Relaxed structures from a DFT study of P on As's site at the Ga core of the 90° Shockley partial in GaAs (F-43m)

They can include metastable forms and reference structures, such as a clean host or a free molecule. Learned potentials proposed many of the starting structures, and made any amorphous part.

The defect in the dipole's cell (As287Ga288P), relaxed in r2SCAN:
576
Lattice="19.6274 -19.6999 0.0151 21.968 19.6999 -0.0305 0 0 16.0337" pbc="T T T"
As 20.431 -16.824 0.013
Ga 22.716 -15.986 0.016
As 15.672 -13.54 0.012
As 22.615 -13.531 0.015
Ga 17.99 -12.717 0.013
Ga 24.893 -12.672 0.008
As 10.97 -10.273 0.021
As 17.962 -10.256 0.007
As 24.874 -10.228 0.005
Ga 20.28 -9.435 0.007
As 20.317 -6.978 0.003
As 27.197 -6.964 0.006
Ga 29.503 -6.174 0.017
Ga 8.587 -6.125 0.02
Ga 22.633 -6.147 0.003
As 8.494 -3.662 0.025
As 22.746 -3.693 0.002
As 29.55 -3.732 0.015
Ga 3.81 -2.865 0.021
Ga 25.063 -2.851 -0.007
Ga 1.122 0.419 0.033
As 28.126 2.82 -0.005
As 35.439 2.815 -0.001
As 21.135 2.871 -0.006
Ga 30.54 3.566 0.047
Ga 23.474 3.705 -0.005
Ga 37.743 3.701 -0.013
Ga 16.635 3.763 -0.006
As 30.584 6.071 0.016
As 16.709 6.193 0
As 23.579 6.162 -0.003
Ga 32.919 6.928 -0.01
Ga 19.006 7 -0.006
Ga 25.912 6.975 0.004
As 12.128 9.439 -0.017
As 19.023 9.443 -0.005
As 25.943 9.438 -0.002
Ga 14.429 10.226 0.015
Ga 21.322 10.268 -0.01
Ga 28.27 10.252 0.006
As 14.407 12.657 0.045
As 21.283 12.721 -0.016
As 28.242 12.72 -0.005
Ga 16.692 13.476 -0.017
Ga 23.585 13.544 -0.013
As 23.479 15.998 -0.021
Ga 18.859 16.799 -0.019
As 3.462 -0.413 0.097
Ga 7.878 0.416 0.089
Ga 31.863 -3.021 0.17
Ga 13.865 0.63 0.247
As 32.381 -0.632 0.634
Ga 11.632 0.633 1.312
As 34.687 -0.61 1.711
Ga 12.169 -6.063 1.949
As 12.233 -3.571 1.862
As 28.7 -0.449 1.941
As 10.958 2.951 1.913
As 16.986 -16.82 2.011
Ga 19.284 -15.985 2.02
As 19.165 -13.533 2.016
As 26.036 -13.495 2
Ga 14.456 -12.762 2.016
Ga 21.466 -12.709 2.017
As 14.457 -10.276 2.012
As 21.433 -10.255 2.011
As 28.297 -10.231 1.993
Ga 30.609 -9.482 2
Ga 9.809 -9.404 2.026
Ga 16.791 -9.45 2.013
Ga 23.734 -9.423 2.011
As 30.604 -7.064 2.006
As 16.835 -6.98 2.01
As 23.764 -6.973 2.007
As 9.823 -6.905 2.016
Ga 19.171 -6.163 2.009
Ga 26.068 -6.148 2.005
As 5.026 -3.67 2.032
As 19.295 -3.702 2.009
As 26.155 -3.699 2
Ga 35.102 -3.02 1.983
Ga 21.634 -2.862 2.005
Ga 28.467 -2.906 2.013
Ga 14.672 -2.819 1.966
As 15.213 -0.407 2.004
As 21.929 -0.411 1.996
Ga 17.501 0.416 2.004
Ga 24.264 0.435 1.975
Ga 39.317 0.431 1.987
As 4.227 2.877 2.01
As 17.713 2.87 1.992
As 24.614 2.879 2.004
Ga 34.136 3.552 1.993
Ga 20.021 3.704 2
Ga 26.997 3.674 2.004
Ga 6.472 3.767 1.966
Ga 13.197 3.847 1.957
As 27.075 6.144 2.009
As 34.087 6.06 1.99
As 20.127 6.157 1.998
As 13.265 6.259 1.997
Ga 29.43 6.928 2.025
Ga 8.684 7.046 1.951
Ga 15.574 7 2
Ga 22.439 6.99 2.001
As 15.583 9.428 2.012
As 22.472 9.447 1.998
As 29.457 9.423 2.009
Ga 17.875 10.249 2.001
Ga 24.787 10.273 2.001
As 17.839 12.691 1.996
As 24.762 12.734 1.995
Ga 20.124 13.526 1.992
Ga 27.078 13.567 2.002
As 20.022 15.977 1.981
Ga 22.298 16.818 1.986
As 22.004 19.276 2.009
Ga 32.895 -6.292 2.094
Ga 7.34 -2.796 2.073
Ga 4.644 0.432 2.089
As 31.684 2.748 2.101
As 32.856 -3.87 2.197
As 7.025 -0.341 2.231
Ga 30.978 0.365 2.369
As 11.765 -0.356 3.639
Ga 35.703 0.401 3.834
Ga 11.18 -2.754 3.919
As 38.098 -0.429 3.907
Ga 27.637 0.393 3.937
As 14.286 2.888 3.938
Ga 9.826 3.846 3.919
As 9.832 6.267 3.945
As 20.441 -16.823 4.028
Ga 22.724 -15.987 4.033
As 15.669 -13.551 4.016
As 22.612 -13.538 4.024
Ga 17.989 -12.725 4.018
Ga 24.897 -12.707 4.016
As 10.973 -10.27 4.025
As 17.965 -10.264 4.015
As 24.859 -10.264 4.014
Ga 27.15 -9.454 4.003
Ga 13.295 -9.404 4.007
Ga 20.282 -9.442 4.015
As 20.321 -6.984 4.012
As 27.151 -7.027 4.009
As 13.317 -6.909 3.986
Ga 29.464 -6.317 4.01
Ga 22.636 -6.151 4.011
Ga 15.676 -6.138 4.01
Ga 8.672 -6.013 4.027
As 29.447 -3.908 4.001
As 36.242 -3.762 4.006
As 15.779 -3.67 4.005
As 22.751 -3.696 4.008
As 8.702 -3.499 4.034
Ga 3.798 -2.874 4.029
Ga 18.162 -2.87 4.013
Ga 25.069 -2.864 4.004
As 18.543 -0.426 4.03
As 25.321 -0.412 3.999
Ga 1.157 0.425 4.026
Ga 14.059 0.429 3.958
Ga 20.873 0.427 4.026
As 28.133 2.826 4.031
As 35.414 2.847 3.978
As 21.14 2.878 4.009
As 7.561 3.006 4.003
Ga 16.587 3.697 3.983
Ga 23.479 3.714 4.006
Ga 37.748 3.689 3.975
As 16.683 6.143 3.999
As 23.589 6.174 4.006
Ga 32.93 6.93 4.002
Ga 12.125 7.044 3.993
Ga 18.986 6.97 4
Ga 25.924 6.994 4.007
As 19.015 9.418 4
As 12.125 9.462 4.007
As 25.966 9.464 4.003
Ga 14.441 10.203 4.023
Ga 21.314 10.255 4.002
Ga 28.299 10.298 4.004
As 21.28 12.709 3.997
As 28.306 12.785 3.998
Ga 16.693 13.491 4.003
Ga 23.58 13.536 3.998
As 23.472 15.991 3.992
Ga 18.858 16.82 3.971
As 3.487 -0.415 4.063
Ga 30.564 3.593 4.104
As 30.586 6.088 4.057
As 14.428 12.624 4.054
Ga 31.667 -3.046 4.197
Ga 8.055 0.62 4.306
As 31.137 -0.642 4.695
Ga 10.326 0.687 5.28
As 28.866 -0.612 5.794
As 34.807 -0.48 5.877
Ga 39.249 0.416 5.935
As 10.914 2.984 5.91
Ga 13.193 3.761 5.906
As 16.96 -16.828 6.018
Ga 19.27 -15.999 6.031
As 19.155 -13.542 6.028
As 26.037 -13.488 6.037
Ga 14.498 -12.716 6.02
Ga 21.459 -12.719 6.029
As 21.426 -10.264 6.024
As 14.478 -10.243 6.008
As 28.301 -10.235 6.008
Ga 30.606 -9.465 6.031
Ga 9.812 -9.405 6.03
Ga 16.808 -9.435 6.017
Ga 23.727 -9.437 6.02
As 16.848 -6.972 6.008
As 23.753 -6.988 6.019
As 30.601 -7.042 6.038
As 9.825 -6.906 6.031
Ga 19.183 -6.159 6.016
Ga 26.058 -6.184 6.017
Ga 12.168 -6.072 6.011
As 5.018 -3.693 6.024
As 19.312 -3.701 6.011
As 26.124 -3.741 6.018
As 12.22 -3.574 6.013
Ga 28.43 -3.015 5.994
Ga 14.64 -2.876 6.039
Ga 21.654 -2.862 6.018
Ga 35.08 -2.941 5.991
Ga 7.327 -2.822 6.025
As 15.057 -0.422 6.01
As 21.969 -0.414 6.029
Ga 17.438 0.426 6.022
Ga 24.296 0.44 6.025
As 4.235 2.886 6.03
As 17.684 2.874 6.004
As 24.61 2.886 6.016
Ga 20.015 3.701 6.011
Ga 26.976 3.695 6.01
Ga 34.227 3.673 6.022
Ga 6.486 3.777 6.035
As 34.148 6.142 6.004
As 13.249 6.194 5.986
As 20.119 6.155 6.009
As 27.071 6.161 6.015
Ga 8.692 7.035 5.967
Ga 15.557 6.967 5.997
Ga 22.437 6.984 6.01
Ga 29.417 6.97 6.034
As 15.58 9.397 6.019
As 22.47 9.44 6.008
As 29.451 9.451 6.016
Ga 17.872 10.23 6.002
Ga 24.787 10.263 6.008
As 17.844 12.673 5.996
As 24.759 12.722 6.002
Ga 20.122 13.533 5.995
Ga 27.075 13.549 5.999
As 20.016 15.989 5.981
Ga 22.296 16.829 5.991
As 21.986 19.287 5.978
Ga 32.903 -6.29 6.063
As 32.871 -3.866 6.119
Ga 4.523 0.432 6.099
As 31.901 2.813 6.11
As 6.831 -0.4 6.155
Ga 32.563 0.419 6.348
As 10.466 -0.324 7.702
Ga 35.909 0.361 7.881
Ga 9.825 3.83 7.917
As 20.44 -16.822 8.04
Ga 22.729 -15.986 8.049
As 15.671 -13.542 8.029
As 22.617 -13.532 8.035
Ga 17.989 -12.717 8.033
Ga 24.897 -12.675 8.034
As 10.975 -10.262 8.037
As 17.963 -10.254 8.028
As 24.874 -10.232 8.027
Ga 13.307 -9.433 8.018
Ga 20.282 -9.435 8.028
Ga 27.172 -9.411 8.012
As 13.346 -6.953 7.997
As 20.323 -6.975 8.026
As 27.197 -6.971 8.023
Ga 15.697 -6.165 8.02
Ga 29.506 -6.184 8.04
Ga 8.607 -6.109 8.038
Ga 22.642 -6.146 8.026
As 36.233 -3.787 7.984
As 15.829 -3.701 8.015
As 22.767 -3.687 8.025
As 29.559 -3.737 8.033
As 8.532 -3.635 8.047
Ga 3.82 -2.862 8.038
Ga 18.195 -2.879 8.021
Ga 25.094 -2.855 8.029
Ga 10.857 -2.781 7.957
As 18.528 -0.43 8.023
As 25.499 -0.414 7.961
As 38.226 -0.438 7.97
Ga 1.12 0.42 8.046
Ga 20.868 0.422 8.028
Ga 27.902 0.415 7.962
Ga 14.386 0.659 8.024
As 35.435 2.809 8.006
As 7.613 2.904 8.038
As 21.136 2.872 8.017
As 28.181 2.859 7.988
As 14.264 3.036 7.992
Ga 23.479 3.708 8.023
Ga 37.74 3.695 8.004
Ga 16.623 3.75 8.009
As 30.594 6.109 8.026
As 9.825 6.249 7.975
As 16.685 6.182 8.014
As 23.581 6.165 8.019
Ga 32.935 6.943 8.012
Ga 12.125 7.006 7.993
Ga 18.994 6.99 8.012
Ga 25.918 6.976 8.025
As 12.127 9.431 8.012
As 19.014 9.435 8.014
As 25.95 9.441 8.017
Ga 14.436 10.194 8.021
Ga 21.317 10.266 8.009
Ga 28.277 10.264 8.025
As 14.419 12.616 8.041
As 21.282 12.72 8.003
As 28.257 12.736 8.013
Ga 16.691 13.475 7.992
Ga 23.585 13.546 8.004
As 23.484 16.002 7.996
Ga 18.853 16.8 7.986
As 3.472 -0.41 8.113
Ga 8.013 0.449 8.109
Ga 30.589 3.623 8.069
Ga 31.879 -3.024 8.174
As 32.409 -0.63 8.565
As 34.7 -0.613 9.761
Ga 11.042 0.674 9.803
As 12.217 -3.607 9.906
As 16.973 -16.824 10.03
Ga 19.273 -15.988 10.038
As 19.163 -13.534 10.035
As 26.04 -13.502 10.029
Ga 14.457 -12.762 10.035
Ga 21.465 -12.708 10.037
As 14.46 -10.274 10.029
As 21.437 -10.254 10.03
As 28.294 -10.227 10.015
Ga 30.601 -9.471 10.028
Ga 9.81 -9.413 10.047
Ga 16.793 -9.446 10.035
Ga 23.738 -9.417 10.032
As 16.839 -6.974 10.038
As 23.775 -6.967 10.029
As 30.596 -7.05 10.041
As 9.817 -6.915 10.039
Ga 19.178 -6.158 10.032
Ga 12.165 -6.097 9.977
Ga 26.081 -6.141 10.028
As 5.04 -3.657 10.05
As 19.309 -3.696 10.036
As 26.187 -3.692 10.032
Ga 35.095 -3.028 9.999
Ga 14.636 -2.878 9.985
Ga 21.655 -2.857 10.031
As 21.991 -0.411 10.021
As 28.785 -0.448 10.04
Ga 17.435 0.425 10.015
Ga 24.375 0.42 10.005
Ga 39.281 0.422 9.993
As 4.254 2.883 10.042
As 17.685 2.873 10.014
As 24.638 2.872 10.015
As 10.866 3.059 9.987
Ga 34.129 3.544 10.011
Ga 20.013 3.704 10.016
Ga 27.02 3.654 10.035
As 27.086 6.131 10.021
As 34.094 6.056 10.007
As 13.244 6.222 10.016
As 20.117 6.157 10.017
Ga 29.436 6.93 10.049
Ga 15.558 6.982 10.028
Ga 22.435 6.99 10.02
Ga 8.678 7.051 9.979
As 15.57 9.414 10.034
As 22.47 9.448 10.015
As 29.456 9.423 10.027
Ga 17.863 10.244 10.018
Ga 24.789 10.275 10.017
As 17.827 12.689 10.012
As 24.766 12.739 10.012
Ga 20.113 13.526 10.006
Ga 27.085 13.576 10.018
As 20.009 15.976 9.993
Ga 22.286 16.816 9.996
As 21.975 19.273 10.002
Ga 32.906 -6.337 10.074
Ga 28.507 -2.898 10.052
Ga 7.357 -2.773 10.09
As 15.06 -0.422 10.051
Ga 4.669 0.439 10.094
As 31.688 2.772 10.096
Ga 6.511 3.757 10.069
Ga 13.182 3.8 10.05
As 32.878 -3.944 10.16
As 7.084 -0.304 10.238
Ga 31.064 0.37 10.315
As 11.725 -0.417 11.848
As 38.113 -0.43 11.944
Ga 35.695 0.362 11.897
As 20.434 -16.822 12.04
As 15.664 -13.561 12.034
As 22.617 -13.532 12.04
Ga 17.983 -12.729 12.036
Ga 24.902 -12.692 12.039
As 10.975 -10.279 12.044
As 17.965 -10.266 12.033
As 24.87 -10.246 12.034
Ga 13.296 -9.413 12.027
Ga 20.283 -9.44 12.033
Ga 27.162 -9.42 12.025
As 20.329 -6.982 12.03
As 27.182 -6.987 12.033
As 13.317 -6.919 12.012
Ga 29.484 -6.205 12.042
Ga 15.67 -6.125 12.033
Ga 22.646 -6.143 12.032
As 36.233 -3.755 12.032
As 22.777 -3.691 12.029
As 15.761 -3.648 12.038
Ga 3.787 -2.872 12.04
Ga 18.148 -2.861 12.025
Ga 25.102 -2.852 12.045
Ga 11.133 -2.839 11.968
As 3.46 -0.417 12.04
As 25.428 -0.412 12.036
Ga 1.134 0.423 12.015
Ga 20.834 0.422 12.018
As 35.39 2.819 12.002
As 14.276 2.898 12.013
As 21.136 2.871 12.015
P 7.559 3.026 12.048
Ga 16.588 3.704 12.026
Ga 23.485 3.7 12.018
Ga 37.72 3.674 11.995
Ga 9.74 3.875 12.045
As 16.674 6.149 12.028
As 23.588 6.163 12.017
As 9.813 6.286 11.986
Ga 32.932 6.92 12.022
Ga 12.12 7.032 12.025
Ga 18.981 6.972 12.021
Ga 25.926 6.982 12.019
As 19.008 9.42 12.018
As 12.122 9.455 12.023
As 25.964 9.454 12.016
Ga 14.435 10.21 12.048
Ga 21.309 10.256 12.018
Ga 28.296 10.288 12.025
As 21.273 12.71 12.011
As 28.297 12.776 12.018
Ga 16.682 13.501 12.021
Ga 23.574 13.536 12.011
As 23.462 15.989 12.003
Ga 18.852 16.824 11.99
Ga 22.719 -15.984 12.051
Ga 8.66 -6.033 12.053
As 29.507 -3.781 12.071
As 8.672 -3.518 12.064
Ga 31.778 -2.979 12.133
As 32.282 -0.644 12.086
As 18.457 -0.41 12.057
Ga 14.017 0.46 12.084
As 28.15 2.821 12.06
Ga 30.561 3.584 12.12
As 30.592 6.081 12.074
As 14.418 12.63 12.073
Ga 27.801 0.357 12.152
Ga 8.046 0.708 12.344
Ga 10.253 0.647 13.46
As 16.951 -16.833 14.034
Ga 19.257 -16 14.042
As 19.155 -13.542 14.042
As 26.037 -13.497 14.049
Ga 14.484 -12.733 14.037
Ga 21.459 -12.714 14.043
As 14.473 -10.257 14.027
As 21.432 -10.258 14.039
As 28.301 -10.217 14.03
Ga 9.809 -9.415 14.048
Ga 16.801 -9.438 14.032
Ga 23.732 -9.418 14.035
Ga 30.606 -9.444 14.041
As 16.844 -6.972 14.023
As 23.771 -6.969 14.037
As 30.606 -7.019 14.048
Ga 19.179 -6.157 14.027
Ga 12.163 -6.082 14.037
Ga 26.077 -6.139 14.036
As 4.999 -3.697 14.037
As 19.304 -3.7 14.017
As 26.187 -3.698 14.049
As 12.217 -3.588 14.047
Ga 21.645 -2.864 14.022
Ga 35.093 -2.909 14.03
Ga 7.295 -2.801 14.046
As 34.835 -0.462 13.998
As 21.947 -0.415 14.012
Ga 24.282 0.428 14.01
Ga 39.269 0.41 13.956
As 4.233 2.885 14.036
As 17.688 2.864 14.027
As 24.612 2.877 14.027
As 10.914 2.966 13.955
Ga 34.189 3.626 14.042
Ga 20.013 3.692 14.02
Ga 26.983 3.694 14.036
Ga 6.497 3.76 14.012
Ga 13.202 3.761 14.017
As 20.119 6.15 14.023
As 34.134 6.11 14.026
As 13.248 6.195 14.013
As 27.068 6.158 14.032
Ga 15.553 6.978 14.035
Ga 22.436 6.978 14.021
Ga 8.683 7.056 14.008
As 15.573 9.412 14.047
As 22.467 9.436 14.02
As 29.45 9.437 14.035
Ga 17.869 10.236 14.022
Ga 24.784 10.257 14.02
As 17.838 12.677 14.013
As 24.751 12.717 14.014
Ga 20.117 13.535 14.014
Ga 27.065 13.545 14.017
As 20.011 15.988 14
Ga 22.291 16.827 14.008
As 22.002 19.287 13.996
As 9.819 -6.918 14.052
Ga 32.903 -6.249 14.088
As 32.874 -3.829 14.134
Ga 14.623 -2.797 14.067
Ga 28.471 -2.795 14.053
As 29.078 -0.452 14.057
As 6.747 -0.382 14.121
Ga 4.463 0.423 14.086
Ga 17.308 0.423 14.077
As 31.856 2.759 14.126
Ga 29.418 6.953 14.054
As 14.911 -0.34 14.196
Ga 32.406 0.32 14.284
As 10.162 -0.391 15.713
Ga 10.801 -2.785 15.947
Ga 27.736 0.361 15.878
Ga 35.976 0.387 15.924
Ga 13.301 -9.438 16.034
Ga 27.169 -9.401 16.032
As 13.346 -6.959 16.016
Ga 15.693 -6.154 16.029
As 36.239 -3.791 16.01
As 15.82 -3.692 16.019
Ga 18.182 -2.875 16.026
As 18.523 -0.43 16.011
As 25.369 -0.41 16.017
As 38.272 -0.437 16.011
Ga 20.847 0.423 16.01
As 7.614 2.894 16.018
As 14.349 3.01 16.023
Ga 9.847 3.807 15.977
As 9.828 6.235 15.992
Ga 12.124 7.016 16.014
